Simulation summary

alpha-aluminium oxide, C_O–Y_Al, q = +1, S = 1/2, approximately C1 symmetry; HSE (remark: a lower, rearranged state exists); spin population summed over all Al atoms: 0.07 electrons; spin population summed over all C atoms: 0.70 electrons; spin population summed over all O atoms: 0.19 electrons; spin population summed over all Y atoms: 0.04 electrons
aluminium nitride (AlN), Ca_Al–Ti_Al, q = +1, S = 1/2, approximately C1 symmetry; r²SCAN on HSE06 geometries; spin population summed over all Al atoms: -0.01 electrons; spin population summed over all Ca atoms: 0.05 electrons; spin population summed over all N atoms: 0.96 electrons; spin population summed over all Ti atoms: 0.00 electrons